Simulation summary

r2SCAN run on ZrNiAs (space group No. 62) finished: unscreened plasma energy of free electrons = 2.73 eV, least unscreened plasma energy over polarisations = 2.38 eV, lowest plasmon = 19.57 eV, sunlight absorbed by an opaque piece = 49 %, daylight through a 10 nm film = 24 %, width of hyperbolic range = 0.00 eV
r2SCAN run on Y₅In (space group No. 123) finished: unscreened plasma energy of free electrons = 2.94 eV, least unscreened plasma energy over polarisations = 1.07 eV, lowest plasmon = 12.32 eV, sunlight absorbed by an opaque piece = 46 %, daylight through a 10 nm film = 31 %, width of hyperbolic range = 0.00 eV